DFT-PBEsol predicts that Ag2HgSnOTe3 in Cm, monoclinic has a mean density of states in a window of roughly ±0.4 eV centred on EF of 0.193 states/eV per atom. mBEEF predicts that a bromine atom occupying a tellurium lattice site in Zr2BTe in P63/mmc, hexagonal (dopant: Br, 25%) has a mean density of states in a window of roughly ±0.4 eV centred on EF of 0.397 states/eV per atom.